ordered Sr₀.₇₅Ca₀.₂₅Sb₂ (Cm); AM05 (remark: doubtful: it includes the strain energy of another functional's geometry); formation energy referenced to the P21/m phases of SrSb₂ and CaSb₂: 6.052 meV/atom